First-principles data

AgS8V4 (Pm) by r²SCAN+rVV10 => field gradient Vzz (Ag) -11.4 ×10²¹ V/m², field gradient's asymmetry (Ag) 0.24
CoCu2Ga (P4/mmm) by DFT-r2SCAN => field gradient Vzz (Cu) -3.94 ×10²¹ V/m², field gradient's asymmetry (Cu) 0.66, quadrupole coupling size (Cu) 20.9 MHz, highest NQR line (Cu) 11.2 MHz, field gradient Vzz (Co) -3.02 ×10²¹ V/m², field gradient's asymmetry (Co) 0.00
As2CuY2 (P63/mmc) by DFT-r2SCAN => field gradient Vzz (Y) 0.19 ×10²¹ V/m², field gradient's asymmetry (Y) 0.00, field gradient Vzz (Cu) 3.02 ×10²¹ V/m², field gradient's asymmetry (Cu) 0.00, quadrupole coupling size (Cu) 16.0 MHz, highest NQR line (Cu) 8.02 MHz
Li2SrSnS4 (I-42m) by DFT-r2SCAN => field gradient Vzz (Li) 0.21 ×10²¹ V/m², field gradient's asymmetry (Li) 0.00, quadrupole coupling size (Li) 0.199 MHz, highest NQR line (Li) 0.100 MHz, field gradient Vzz (Sr) 0.29 ×10²¹ V/m², field gradient's asymmetry (Sr) 0.00
Cl6KMgSc (P-31c) by r²SCAN+rVV10 => field gradient Vzz (K) -0.74 ×10²¹ V/m², field gradient's asymmetry (K) 0.00, quadrupole coupling size (K) 1.07 MHz, highest NQR line (K) 0.537 MHz, field gradient Vzz (Mg) -0.021 ×10²¹ V/m², field gradient's asymmetry (Mg) 0.00
La2PbSb (Cmcm) by r²SCAN+rVV10 => field gradient Vzz (Pb) -44.4 ×10²¹ V/m², field gradient's asymmetry (Pb) 0.35, field gradient Vzz (Sb) -3.90 ×10²¹ V/m², field gradient's asymmetry (Sb) 0.04, quadrupole coupling size (Sb) 51.3 MHz, highest NQR line (Sb) 15.4 MHz
Ta4GeC2As (P-6m2) by DFT-r2SCAN => field gradient Vzz (As) -1.07 ×10²¹ V/m², field gradient's asymmetry (As) 0.00, quadrupole coupling size (As) 8.01 MHz, highest NQR line (As) 4.00 MHz
Br8CsPa2 (P-1) by r²SCAN+rVV10 => field gradient Vzz (Cs) 5.30 ×10²¹ V/m², field gradient's asymmetry (Cs) 0.51, quadrupole coupling size (Cs) 0.440 MHz, highest NQR line (Cs) 0.092 MHz
CaFeOSe (Cmc21) by DFT-r2SCAN => field gradient Vzz (Ca) -3.06 ×10²¹ V/m², field gradient's asymmetry (Ca) 0.44, quadrupole coupling size (Ca) 3.02 MHz, highest NQR line (Ca) 0.634 MHz, field gradient Vzz (Fe) 5.65 ×10²¹ V/m², field gradient's asymmetry (Fe) 0.05
Li2Mg[B6O7(OH)6]2·2H2O (P-1) by r²SCAN+rVV10 => field gradient Vzz (Li) 0.138 ×10²¹ V/m², field gradient's asymmetry (Li) 0.58, quadrupole coupling size (Li) 0.134 MHz, highest NQR line (Li) 0.071 MHz, field gradient Vzz (Mg) 1.93 ×10²¹ V/m², field gradient's asymmetry (Mg) 0.57
C2H6NaO3PSe (P21/c) by r²SCAN+rVV10 => field gradient Vzz (Se) -50.5 ×10²¹ V/m², field gradient's asymmetry (Se) 0.57
Ba2La3Cu2CmO10 (Amm2) by r²SCAN+U => field gradient Vzz (Ba) -6.63 ×10²¹ V/m², field gradient's asymmetry (Ba) 0.29, quadrupole coupling size (Ba) 37.8 MHz, highest NQR line (Ba) 19.2 MHz
PdSe2Ti (P21/c) by r²SCAN+rVV10 => field gradient Vzz (Ti) -3.64 ×10²¹ V/m², field gradient's asymmetry (Ti) 0.90, quadrupole coupling size (Ti) 21.8 MHz, highest NQR line (Ti) 4.26 MHz
B6O16Si2Sr3 (P-1) by DFT-r2SCAN => field gradient Vzz (Si) 1.36 ×10²¹ V/m², field gradient's asymmetry (Si) 0.75
YPoI (Pmmn) by r²SCAN+rVV10 => field gradient Vzz (Y) 2.81 ×10²¹ V/m², field gradient's asymmetry (Y) 0.18, field gradient Vzz (Po) 7.47 ×10²¹ V/m², field gradient's asymmetry (Po) 0.63, field gradient Vzz (I) -16.0 ×10²¹ V/m², field gradient's asymmetry (I) 0.19
In2VTe4 (P-3m1) by r²SCAN+rVV10 => field gradient Vzz (In) -8.61 ×10²¹ V/m², field gradient's asymmetry (In) 0.00, quadrupole coupling size (In) 161 MHz, highest NQR line (In) 26.8 MHz, field gradient Vzz (V) 2.06 ×10²¹ V/m², field gradient's asymmetry (V) 0.00